First-principles data

| formula | symmetry | functional | result |
|---|---|---|---|
| monoclinic Ca3Ce2NpN6 | #12 | r2SCAN | Nv at room temperature 5.2e+20 cm⁻³; VB1–VB2 splitting in the spin channel of the VBM 0.01 eV; energy separation between the spin-up and spin-down valence-band maxima 1.14 eV |
| orthorhombic ScMn6Sn4Ge2 | #38 | r2SCAN | magnitude of ms(Ge) with SOC 0.12 μB |